{"formula": "tetragonal B2 Ce3 N3 Ni2", "sg": "I4/mmm, tetragonal", "xc": "HISS", "density of states within about 0.2 eV of the Fermi energy [states/eV per atom]": 0.480}